[transition-state theory on HSE06-D3(BJ)//r2SCAN+rVV10] a-SiO2 with an OH site density of 4.1 sites/nm², reaction O-H* + Ru(EtCp)2 → O-Ru(EtCp)* + EtCpH (Ru(EtCp)2 = bis(ethylcyclopentadienyl)ruthenium) at a full inhibitor layer of bis(dimethylamino)dimethylsilane (bound by SiMe2(NMe2)2 + H* → SiC4H12N* + C2H7N; 2.1 per nm²), less one molecule per cell,, at a gas pressure of 10 Pa, in a 1.45 nm² simulation cell (remark: not checked against measurements; one patch of a glass that a learned potential made; the reference layer relaxed to a lower form; the slab has a lower form; with estimated vibrations): log10(r_net / s⁻¹) per site at 150 °C, competing reactions neglected = -23.4, log10(r_net / s⁻¹) per site at 250 °C, competing reactions neglected = -18.7, log10(r_net / s⁻¹) per site at 350 °C, competing reactions neglected = -15.7
[transition-state theory on rev-vdW-DF2//r2SCAN+rVV10] amorphous Si3N4, surface groups: 4.3 NH2/nm² + 4.3 NH/nm², reaction N-H* + Hf(NEtMe)4 → N-Hf(NEtMe)3* + HNEtMe (Hf(NEtMe)4 = tetrakis(ethylmethylamido)hafnium), at a gas pressure of 10 Pa, in a 2.33 nm² simulation cell (remark: this method missed its lab check on sticking probabilities; its edge-sharing tetrahedra may be unusually reactive; one patch of a glass that a learned potential made; the slab has a lower form): log10(r_net / s⁻¹) per site at 150 °C, competing reactions neglected = 1.9, log10(r_net / s⁻¹) per site at 250 °C, competing reactions neglected = 0.6, log10(r_net / s⁻¹) per site at 350 °C, competing reactions neglected = -0.3, log10(r_net / s⁻¹) per site at 450 °C, competing reactions neglected = -0.9
[transition-state theory on rev-vdW-DF2//r2SCAN+rVV10] Mo (110), bare, reaction MoO2(acac)2 → C10H13MoO6* + H* (by C-H scission; MoO2(acac)2 = bis(acetylacetonato)dioxomolybdenum) at a full inhibitor layer of butanethiol (bound by BuSH → C4H9S* + ½ H2; 5.9 per nm²), at a gas pressure of 10 Pa, in a 1.54 nm² simulation cell (remark: not checked against measurements; from a constrained structure, not a true saddle; the final products' energy is unknown; the inhibitors move aside, over an unknown barrier; with estimated vibrations): log10(r_net / s⁻¹) per site at 150 °C, competing reactions neglected = -56.9, log10(r_net / s⁻¹) per site at 250 °C, competing reactions neglected = -47.0, log10(r_net / s⁻¹) per site at 350 °C, competing reactions neglected = -40.3
[transition-state theory on optB88-vdW//r2SCAN+rVV10] Ru (0001), bare, reaction Hf(OtBu)4 → C16H35HfO4* + H* (by C-H scission; Hf(OtBu)4 = tetrakis(tert-butoxo)hafnium) at a full inhibitor layer of 3-hexyne (bound by hexyne → C6H9* + ½ H2; 3.2 per nm²), at a gas pressure of 10 Pa, in a 1.57 nm² simulation cell (remark: not checked against measurements; an unconfirmed saddle; assumes that the H is carried off; the inhibitors move aside, over an unknown barrier; with estimated vibrations): log10(r_net / s⁻¹) per site at 150 °C, competing reactions neglected = -18.6, log10(r_net / s⁻¹) per site at 250 °C, competing reactions neglected = -16.2, log10(r_net / s⁻¹) per site at 350 °C, competing reactions neglected = -14.5
[transition-state theory on r2SCAN+rVV10] a-Al2O3 with an OH site density of 7.2 sites/nm², reaction [C2H5O]* + MoCl5 → Cl* + [C2H5O]MoCl4 at a full inhibitor layer of ethanol (bound by EtOH + OH* → C2H5O* + H2O; 5.4 per nm²), less one molecule per cell,, at a gas pressure of 10 Pa, in a 1.11 nm² simulation cell (remark: not checked against measurements; in the adsorbed product the ligand only bridges to the surface; no saddle was found; one patch of a glass that a learned potential made; the products lie above the transition state; the slab has a lower form; with estimated vibrations): log10(r_net / s⁻¹) per site at 250 °C, competing reactions neglected = 3.3, log10(r_net / s⁻¹) per site at 400 °C, competing reactions neglected = 3.4, log10(r_net / s⁻¹) per site at 550 °C, competing reactions neglected = 2.6
[transition-state theory on rev-vdW-DF2//r2SCAN+rVV10] W (110), bare, reaction HfCp(NMe2)3 → C11H22HfN3* + H* (by C-H scission; HfCp(NMe2)3 = (cyclopentadienyl)tris(dimethylamido)hafnium) at a full inhibitor layer of octylphosphonic acid (bound by OctPO3H2 → PC8H18O3* + ½ H2; 5.4 per nm²), at a gas pressure of 10 Pa, in a 1.48 nm² simulation cell (remark: not checked against measurements; a surface atom is drawn up, over an unknown barrier; from a constrained structure, not a true saddle; the final products' energy is unknown; with estimated vibrations): log10(r_net / s⁻¹) per site at 150 °C, competing reactions neglected = -136.5, log10(r_net / s⁻¹) per site at 250 °C, competing reactions neglected = -111.8, log10(r_net / s⁻¹) per site at 350 °C, competing reactions neglected = -94.9
[transition-state theory on optB88-vdW//r2SCAN+rVV10] TiN (100), bare, reaction RuCp2 → C10H9Ru* + H* (by C-H scission, with the H going to the surface's N; RuCp2 = bis(cyclopentadienyl)ruthenium) at a full inhibitor layer of 3-hexyne (bound by hexyne → C6H9* + ½ H2; 2.8 per nm²), at a gas pressure of 10 Pa, in a 1.78 nm² simulation cell (remark: not checked against measurements; a spectator ligand has slipped on or left its metal; an unconfirmed saddle; its electronic state is in doubt; the product can fall back, so it assumes a further step that takes 1 s; with estimated vibrations): log10(r_net / s⁻¹) per site at 150 °C, competing reactions neglected = -39.1, log10(r_net / s⁻¹) per site at 250 °C, competing reactions neglected = -33.9, log10(r_net / s⁻¹) per site at 350 °C, competing reactions neglected = -30.4